Hf2ZrRh (P4/mmm, No. 123) was studied in r2SCAN meta-GGA, where its lowest optical phonon frequency at Γ (imaginary shown as negative) equals 79.85 cm^-1.